According to harmonic transition-state theory on rev-vdW-DF2, *C2H5 → *C2H4 + *H on Mo5Si3(110) (Si-terminated) (remark: this method missed its lab check on barriers) has a log10 of the forward rate constant in s⁻¹ at 200 °C of 1.7, a log10 of the forward rate constant in s⁻¹ at 300 °C of 3.5, a log10 of the forward rate constant in s⁻¹ at 400 °C of 4.9 and a log10 of the reverse rate constant in s⁻¹ at 300 °C, per site at unit coverages of 0.1.

According to r2SCAN ΔSCF on r2SCAN+rVV10 geometries, a C atom (in C2H5; bonded to 2 H and C, and to Al of the surface) of the adsorbed product of the step ZnEt2 → ZnEt* + Et* on bare AlN(10-10) surface (coverage 1.08 per nm²) (remark: its lab check passed, but had no case like this; the product may have lower forms) has a C 1s core-level binding energy (CLBE, from the surface's pre-adsorption vacuum level, aligned to one measured peak) of 288.31 eV.

According to RPBE on r2SCAN geometries, one impact of a neutral 25 eV Ar atom on W(110) surface, bare before 14.2 F per nm² were added (incident along the normal, aimed at a point 0.1 Å from the highest atom, which is F, on a line that passes 0.08 Å from F 1.6 Å above the top and 1.37 Å from W at the top, slab at 0 K, at the moment of the greatest force on the projectile) (remark: not checked against measurements; one trajectory, not a mean) has a potential energy relative to the slab at rest and the projectile at infinity of 11.33 eV.

At the rev-vdW-DF2 level, substitutional Sb at the Si site 2.1 Å below the Sc-terminated ScSi(010) surface (axes c < a < b) (remark: this method missed its lab check on pure metals) shows an energy change on replacing one silicon atom with antimony drawn from gaseous SbH3 less 3/2 H2, the removed atom going to solid silicon of -0.76 eV.

At the r2SCAN on HSE06 geometries level, a complex of O-site N and Cu in an interstitial position in baddeleyite-type hafnium(IV) oxide (charge +1, spin 1/2, on the O site with 3 Hf at a mean 2.08 Å, about C1 symmetry, nucleus: O with 1 Cu at 1.95 Å and 3 Hf at 2.15 to 2.19 Å, 1.95 Å from the atom with the most spin, mean of 2 alike) shows an e²qQ/h for ¹⁷O of -3.20 MHz and a spin-up minus spin-down electron count in the atom's Voronoi cell of 0.109 electrons.

According to rev-vdW-DF2, an adatom of Ti on free-standing monolayer WS2 (2H) under 2% biaxial tension (remark: not checked against measurements) has a binding energy of the free neutral atom to the sheet (positive if bound) of 3.27 eV.

At the r2SCAN+rVV10//rev-vdW-DF2 level, Al(2,4-pentanedionato)(CH3)2 adsorbed on the (100) face of Rh (acac: acetylacetonate) (remark: the same calculation in rev-vdW-DF2 missed its lab check) shows a chemisorption or physisorption energy (negative if bound) of -2.98 eV and a ΔEf [Al(s), CH4(g), H2O(g), H2(g) reference] of 2.39 eV.

At the HSE06 on r2SCAN geometries level, a Ga atom (bonded to 4 O; 3.95 Å from the defect) at an O vacancy (charge +2; the missing O was bonded to 2 In and 2 Ga; nearest metals Ga at 1.7 Å, Ga at 2.2 Å, In at 2.5 Å, In at 2.9 Å and Ga at 3.1 Å) in amorphous ternary oxide containing indium and gallium in a mole ratio of 1 to 5 (remark: such values missed their lab check; a learned potential made the glass; includes a lasting rearrangement of the glass) shows a nuclear quadrupole coupling constant C_Q of ⁷¹Ga of 25.8 MHz.

At the r2SCAN+rVV10 level, polar orthorhombic (Pca21) ZrO2 with Ca on 3.12% of the cation sites, compensating vacancies on 1.56% of the O sites and uncompensated vacancies on 3.12% of the O sites (stress-free, one quasi-random Zr31CaO61 cell) shows a d_polar, anion average, referenced to fluorite sites of 0.276 angstrom.

According to HSE06 on r2SCAN geometries, SiGe (F-43m) with V replacing 3.12% of the Ge atoms (7.3×10²⁰ cm⁻³) (ordered alloy, periodic array of neutral dopants, at the undoped r2SCAN lattice, no spin-orbit coupling) (remark: not checked against measurements; unreliable, as the coarse k-mesh may polarize the carriers falsely) has a difference in valence band edge energy between spin channels (minority minus majority) of 0.213 eV and a conduction band edge spin splitting (minority minus majority) of -0.053 eV.

According to transition-state theory on RPBE with r2SCAN+rVV10's prefactor, an In adatom on Cu(110) (remark: the same calculation in r2SCAN+rVV10 missed its lab check on barriers; only a scale, as the barrier is under 3 kT) has an adatom hop rate per path along the easy diffusion direction at 400 °C of 1e+11 s⁻¹.

At the LAK level, an O vacancy in a stack of monoclinic HfO2(010) sandwiched between Mo(110) electrodes (9.2 Å from the electrode's outer plane at interface 1, in the monoclinic HfO2, at a site bonded to 4 Hf, 9.4×10¹³ per cm²) (remark: one site in one model; not checked against measurements) shows an E_form (EF = electrode Fermi level, μ referenced to molecular O2) of 6.68 eV, an energy cost of moving oxygen from this site to an interstitial site deep in the electrode (negative when favourable) of 6.07 eV and a ΔE_seg of O from this site to the nearer interface (negative = favourable) of 2.04 eV.

At the harmonic transition-state theory on optB88-vdW//rev-vdW-DF2 level, the reaction Al(iPr-amd)Cl* → Al(iPr-amd)* + Cl* on Al-terminated NiAl(100) (iPr-amd: N,N'-diisopropylacetamidinate) (remark: the same calculation in rev-vdW-DF2 missed its lab check on barriers) shows a log10 of the forward rate constant in s⁻¹ at 200 °C of 4.8, a log10 of the forward rate constant in s⁻¹ at 300 °C of 6.2, a log10 of the forward rate constant in s⁻¹ at 400 °C of 7.1 and a log10 of the reverse rate constant in s⁻¹ at 300 °C, per site at unit coverages of 6.9.

According to r2SCAN, Au diffusion via vacancies in cubic platinum dialuminide (PtAl2) (Fm-3m) (on Al's site, paired with a vacancy of Al) has a gold Bader net charge in the minimum-energy state of -0.53 e, a magnetic moment of the gold atom in the minimum-energy configuration of 0 Bohr magnetons, a relaxation volume in the lowest-energy state of -1.1 Å³, a minimum Au-Pt distance in the ground state of 2.67 angstrom and a minimum Au-Al distance in the ground state of 2.91 angstrom.

According to r2SCAN+rVV10, the reaction Br* + H* → HBr(g) (recombinative desorption) at the two atoms of one dimer (C-Br and C-H) on diamond(001)-2×1, otherwise covered with H (1.01 nm² cell) (remark: not checked against measurements; the surface rearranged as it relaxed) has a reaction energy including product desorption of 3.28 eV.

At the HSE06 level, a near-interface Ga vacancy, SiO2 on the polar faces of Al0.25Ga0.75N (0.8 Å into the Al0.25Ga0.75N from interface 1, the metal face, (0001), of Al0.25Ga0.75N against SiO2, at a site bonded to 3 N + 1 O) (remark: one site in one model) shows a net spin magnetic moment in charge state 0 of 1 Bohr magnetons, a shortest O-N distance across the vacancy in charge state 0 of 1.49 angstrom and a Hirshfeld spin population of the most spin-polarized atom, N, charge state 0 of 0.76 Bohr magnetons.

According to LAK on r2SCAN geometries, an O atom (bonded to 3 In and 1 Zn; 3.84 Å from the defect) at interstitial H (charge -1; as a hydroxyl; nearest metals Zn at 2.2 Å, In at 2.3 Å, In at 2.6 Å, In at 2.8 Å and In at 3.4 Å) in amorphous ternary oxide containing indium and zinc in a mole ratio of 5 to 1 (remark: such values missed their lab check; a learned potential made the glass; it may ionize in a larger cell; metals trap two of the electrons, and in HSE06 such forms are almost never as stable as charge +1) has a ¹⁷O C_Q of -2.60 MHz.

According to r2SCAN+rVV10 with HSE06 band edges, Mg in an interstitial position in cadmium(II) telluride (CdTe) (remark: a further charge may be stable; a lower state may be missing) has a highest stable charge state of 2 e and a lowest stable charge state q of 0.00 e.

According to r2SCAN, Nb at the Rh(111)/α-quartz SiO2(0001) coincidence interface with O-terminated SiO2 (most stable site, one solute atom per 0.81 nm², matched at 13:4 surface cells, rotated by 13.9°, SiO2 strained by -1.5% and -1.5%) (remark: an idealized interface, with no sites tried inside the SiO2) has a nearest O neighbor distance of the Nb solute of 1.90 angstrom, a nearest Rh neighbor distance of the Nb solute of 2.29 angstrom, a net Bader charge of the Nb solute of 2.31 e and an atomic volume of the Nb solute (Voronoi) of 11.2 Å³.

According to DD-RSH-CAM, Zn-site Pb in orthorhombic MgZnO2 (Pmc2_1) (an ordered alloy) has a zero-phonon line energy E_ZPL for capture of an electron by the defect with charge +2 of 2.91 eV, a reorganisation energy λ for electron capture by a centre of charge +2 of 1.11 eV, a mean phonon energy Eph for capture of an electron by the +2 charge state of 71 meV, a Huang–Rhys factor (lower bound) for electron capture in the +2 charge state of 15.6, a classical activation energy for non-radiative electron capture by a centre of charge +2 of 0.73 eV and a vertical emission energy for radiative electron capture by the +2 state of 1.80 eV.

At the HSE06 on r2SCAN+rVV10 geometries level, an SnS-type monolayer of PbTe (relaxed from a polar start) (remark: not checked against measurements; it has no polar well) shows a VB maximum position w.r.t. the vacuum above the slab (at 0.83 of the Γ→Y segment) of -4.785 eV and a CBM energy at 0.89 of the distance from Γ to Y, referenced to the top-surface vacuum level of -3.107 eV.

At the HSE06 on r2SCAN geometries level, an O atom (bonded to 1 In, 2 Ga and 1 Zn; to 1 In, 1 Ga and 1 Zn without the defect; 2.60 Å from the defect) at interstitial H (charge -1; as H on metal; nearest metals Ga at 1.6 Å, Ga at 1.8 Å, Ga at 2.8 Å, In at 3.0 Å and Ga at 3.2 Å) in amorphous In-Ga-Zn-O (In:Ga:Zn = 1:2:1) (remark: such values missed their lab check; a learned potential made the glass; usually not the lowest form at this charge) shows a ¹⁷O C_Q of 1.21 MHz.

At the r2SCAN level, a complex of a B vacancy and H in an interstitial position in cubic boron nitride (charge -2, C3v symmetry, local vibrational mode: the only one, mainly a stretch of N-H) shows a change in harmonic wavenumber upon deuteration at the defect's H site of -767.6 cm-1, a harmonic H/D frequency ratio with the defect's H replaced by D of 1.365 and a harmonic wavenumber shift Δν for ¹⁵N-for-¹⁴N substitution at one nitrogen atom 1.05 Å from the defect's hydrogen of -6.2 cm-1.

At the collision theory for hard spheres 5 Å across level, the gas-phase abstraction Ta(N(CH3)2)5 + OH → Ta(CH3NCH2)(N(CH3)2)4 + H2O (remark: not checked against measurements; no saddle was found, and the real rate may be far lower) shows a decadic logarithm of an upper limit on the reaction rate constant in cm³ per molecule per second at 100 °C in the high-pressure limit of -9.3, a decadic logarithm of an upper limit on the reaction rate constant in cm³ per molecule per second at 200 °C in the high-pressure limit of -9.2, a decadic logarithm of an upper limit on the reaction rate constant in cm³ per molecule per second at 300 °C in the high-pressure limit of -9.2 and a decadic logarithm of an upper limit on the reaction rate constant in cm³ per molecule per second at 400 °C in the high-pressure limit of -9.1.

According to G0W0@ωB97X-D3(BJ)//ωB97X-D3(BJ), gaseous Mg(EtCp)2 (name: bis(ethylcyclopentadienyl)magnesium) (remark: not checked against measurements) has a BE of occupied level 14 (levels counted from the highest, degeneracies grouped) of 17.4 eV, a BE of occupied level 15 (levels counted from the highest, degeneracies grouped) of 17.8 eV, a BE of occupied level 16 (levels counted from the highest, degeneracies grouped) of 20.3 eV, a BE of occupied level 17 (levels counted from the highest, degeneracies grouped) of 22.1 eV, a BE of occupied level 18 (levels counted from the highest, degeneracies grouped) of 24.5 eV and a BE of occupied level 19 (levels counted from the highest, degeneracies grouped) of 26.6 eV.

At the PBEsol on r2SCAN+rVV10 geometries level, the 8-formula-unit BaZrO3 perovskite supercell with 1 Y substituted for Zr and 1 F for O (lowest arrangement found, stress-free, space group Cm, pseudocubic axes a ≤ b ≤ c) (remark: not checked against measurements) shows a mean Born effective charge Z*aa of Ba of 2.75 e, an average Born effective charge of Ba along the b axis of 2.72 e, a mean Born effective charge Z*cc of Ba of 2.72 e, a mean Born effective charge Z*aa of Zr of 5.81 e, an average Born effective charge of Zr along the b axis of 5.97 e and a mean Born effective charge Z*cc of Zr of 5.97 e.

At the r2SCAN+rVV10 level, a single Pd adatom on bare NiSi(010), in the setting Pnma, whose b is the shortest axis (remark: this method missed its lab check on barriers; a lower route may have been missed; the thin slab distorts; the surface is metastable, as it has a lower form) shows a hopping diffusion barrier E_hop along the next-easiest direction after the easiest of 1.806 eV.

According to r2SCAN, an O atom (bonded to 1 In and 3 Zn; 3.15 Å from the defect) at interstitial H (charge -1; as a hydroxyl; nearest metals Zn at 2.3 Å, Zn at 2.5 Å, Zn at 2.5 Å, Zn at 2.5 Å and In at 2.8 Å) in amorphous ternary oxide containing indium and zinc in a mole ratio of 1 to 5 (remark: not checked against measurements; a learned potential made the glass; it may ionize in a larger cell; metals trap two of the electrons, and in HSE06 such forms are almost never as stable as charge +1; includes a lasting rearrangement of the glass; without the cell's charged background, about 0.2 eV higher per unit of positive charge; with the core hole its sign may differ) has an initial-state oxygen 1s core-electron binding energy minus its mean value in the film without defects of -0.06 eV and an initial-state contribution to the O 1s binding energy shift, referenced to the same atom with no defect present of -0.58 eV.

At the PBEsol at r2SCAN's lattice level, a complex of O-site F and Hf-site Y in hafnon (hafnium(IV) silicate) (charge 0, Cs symmetry, local vibrational mode: the only one, mainly a stretch of Si-F, in a phonon gap) (remark: its lab check passed, but had no case like this) shows a harmonic frequency ω of 734 cm-1.

According to r2SCAN on HSE06 geometries, a complex of O-site F and Zr-site Mg in monoclinic zirconium(IV) oxide (P2_1/c) (charge 0, spin 1/2, on the O site with 3 Zr at a mean 2.09 Å, about C1 symmetry, nucleus: Zr with 7 O at 2.03 to 2.26 Å, 2.2 Å from the atom with the most spin) (remark: this charge is never the stable one) has a CQ(⁹¹Zr) of 13.5 MHz and a spin-up minus spin-down electron count in the atom's Voronoi cell of -0.014 electrons.

According to LDA, perovskite BaTiO3 with 1 K for Ba and 1 Ta for Ti in 8 formula units (one quasi-random cell, stress-free, space group Cm, pseudocubic axes a ≤ b ≤ c, single domain at 0 K and fixed strain) (remark: the same calculation in r2SCAN+rVV10 missed its lab check; the cell is polar, so this may be a frozen ferroelectric's response) has a min. principal dielectric constant (static) of 48.2, a median eigenvalue of the static permittivity tensor εs of 77.9 and a static relative permittivity εr (maximum principal value) of 82.1.

According to rev-vdW-DF2 with HSE06 band edges, interstitial P in ZrSiO4 (I41/amd) (with the pure elements as reservoirs) (remark: a lower state may be missing; an unsure finite-size correction; not checked against measurements) has a formation energy with the Fermi level at midgap of 5.40 eV and a q minimizing the formation energy E_f(q) at EF = Eg/2 above the VBM of 3 e.